Computed values

wurtzite GaN [P6_3mc], Mg-vacancy pair (Mg_Ga–V_Ga), charge -1, spin 3/2, about C1 symmetry, nucleus: Ga with 4 N at 1.89 to 1.97 Å, 1.89 Å from the atom with the most spin
functional: HSE06 hybrid DFT
remark: the isotropic part lacks core polarization
smallest-magnitude principal value of the ⁶⁹Ga hyperfine tensor: -35.0 MHz
gallium-69 hyperfine parameter along the principal axis of second-strongest coupling: -36.2 MHz
principal value of A(⁶⁹Ga) with the greatest magnitude: -36.9 MHz